{"compound": "freestanding anatase (I41/amd) TiO2 (112) slab with 6 cation layers", "system": "2 H2O adsorbed on each surface per 29 Å² cell", "method": "LDA on r2SCAN+rVV10 geometries", "remark": "not checked against measurements; these methods wrongly put other TiO2 phases below rutile", "energy relative to bulk rutile (P42/mnm) and isolated H2O at 0 K [meV per cation]": -223.1, "energy of the bulk counterpart above bulk rutile (P42/mnm) [meV per cation]": -35.8}